Simulation summary

KTaO3/Ag0.5K0.5TaO3 on KTaO3(001) by a dielectric-dependent hybrid + spin-orbit coupling -> VBO (first layer − the second layer) -0.275 eV, calculated band gap of the first layer 3.775 eV, calculated band gap of the second layer 3.576 eV
AlN/In0.0625Al0.625Ga0.3125N on AlN(0001) by HSE06 + spin-orbit coupling (remark: this method failed a lab check: barrier for holes) -> VBO (first layer − the second layer) -0.428 eV
InP/In0.25Ga0.75P0.5Sb0.5 on InP(001) by HSE06 + spin-orbit coupling -> CBO (second layer − the first layer) 0.287 eV, VBO (first layer − the second layer) -0.660 eV, calculated band gap of the first layer 1.384 eV, calculated band gap of the second layer 1.011 eV
film of HfGe2 on AlGaAs2(001) by r2SCAN -> interfacial energy 0.01 J/m^2
MgS0.125Se0.8125Te0.0625/InP on InP(110) by HSE06 + spin-orbit coupling -> VBO (first layer − the second layer) -1.066 eV, calculated band gap of the first layer 3.199 eV, calculated band gap of the second layer 1.384 eV
YSi2(001) (I41/amd) covered by LuRh2(100) (Fd-3m) by r2SCAN+rVV10 -> work of separation W_sep 4.13 J/m^2, minimum interfacial distance 2.29 Å, work function difference (film minus the substrate) -0.51 eV
β-AlGaO3/β-Ga1.75In0.25O3 on β-Ga2O3(−201) by a dielectric-dependent hybrid + spin-orbit coupling (remark: this method failed a lab check: barrier for holes) -> VBO (first layer − the second layer) -0.298 eV
Be3Pt electrode on amorphous SiO2 by r2SCAN with HSE06 band edges (remark: a learned potential made the glass; doubtful) -> EF − Ev at the interface 5.108 eV
film of Re2P on ZnO(0001) by r2SCAN with HSE06 band edges (remark: this method failed its lab check) -> Ec − EF at the interface 0.01 eV, EF − Ev at the interface 2.49 eV
Si0.5Ge0.5/Ge(001) heterojunction with an interfacial Ge or Si atom replaced by N, 1.55×10¹⁴ per cm² by r2SCAN (remark: another sort of site lies lower; the alloy is an ordered stand-in) -> ΔE (interstitial in Si0.5Ge0.5 interior minus main interface site) -1.04 eV
amorphous Ga0.8Zr0.2O0.97N0.42 deposited on 4H-SiC by dielectric-dependent PBE0 (remark: a learned potential made the glass) -> calculated insulator bandgap Eg 3.705 eV
Im-3 IrP3(100) on Pnma SrHfO3(101) by r2SCAN+rVV10 -> work of separation W_sep 1.25 J/m^2, minimum interfacial distance 1.61 Å, interfacial dipole energy 1.39 eV